First-principles data

Task: estimate the optB88-vdW//rev-vdW-DF2 result for the decomposition Ni(CH2CHCH2)* → Ni(CH2CCH2)* + H* over Ni-terminated δ-Ni2Si(100), indexed with b < a < c (remark: the same calculation in rev-vdW-DF2 missed its lab check; the barrier may be too low, as DFT didn't follow the whole path).
Answer: reaction barrier measured from the adsorbed reactant 1.00 eV

Task: estimate the HSE06 on r²SCAN geometries result for a Ga atom (bonded to 4 O; to 5 O without the defect; 1.84 Å from the defect) at an O vacancy (charge +2; the missing O was bonded to 1 Ga and 2 Zn; nearest metals Ga at 1.8 Å, Zn at 2.6 Å, Zn at 3.0 Å, Zn at 3.3 Å and Zn at 3.5 Å) in a-In–Ga–Zn–O with cation ratio In:Ga:Zn = 1:3:6 (remark: such values missed their lab check; a learned potential made the glass; includes a lasting rearrangement of the glass).
Answer: ⁷¹Ga NMR quadrupolar coupling parameter C_Q -13.0 MHz

Q: What does RPBE//rev-vdW-DF2 give for the reaction Al(acac)(CH3)* → Al(acac)* + CH3* on Al/Sc-terminated Al3Sc(111) (acac: acetylacetonate) (remark: this method puts whole depositions too far uphill)?
A: The reaction energy with each species adsorbed separately is -0.05 eV.

Task: estimate the r²SCAN on HSE06 geometries result for a vacancy of B next to interstitial H in h-BN [P63/mmc] (at the measured lattice, charge -1, spin 1/2, about C2v symmetry, nucleus: B with 3 N at 1.44 to 1.45 Å, 3.78 Å from the atom with the most spin, mean of 2 alike).
Answer: e²qQ/h for ¹¹B 3.71 MHz and local spin population from Voronoi analysis 0.004 electrons